{"compound": "NiSc7Cl12", "space_group": "R-3, rhombohedral", "method": "r²SCAN+U", "density [g/cm³]": 2.88, "energy above competing phases [meV/atom]": -35}
{"compound": "brannerite CdV2O6", "method": "r²SCAN+U", "density [g/cm³]": 4.81, "energy above competing phases [meV/atom]": -13, "measured": "density 4280 kg/m³, or 4.28 g/cm³"}
{"compound": "Na2ZrBr6", "space_group": "P21/c, monoclinic", "method": "G0W0 from r²SCAN", "calculated excess of the least direct gap over the band gap by G0W0, before the exciton [eV]": 0.03}
{"compound": "CaO2", "space_group": "P212121", "method": "r²SCAN", "magnetic moment [μB per atom]": 0.00}
{"compound": "CsAuTe", "space_group": "Cmcm, orthorhombic", "method": "HSE06 with spin-orbit coupling", "calculated band gap [eV]": 2.42}
{"compound": "SrNiO2", "space_group": "Cmcm, orthorhombic", "method": "PBE", "density [g/cm³]": 5.19, "energy above competing phases [meV/atom]": 19, "cohesive energy [eV/atom]": 4.94, "states at Fermi level [per eV per atom]": 0.36}
{"compound": "AgAlSe2", "space_group": "R-3m, rhombohedral", "method": "r²SCAN", "formation energy [eV per atom]": -0.62}
{"compound": "ThPt2Sn2", "space_group": "P4/nmm, tetragonal", "method": "r²SCAN", "volume [Å³ per atom]": 22.3}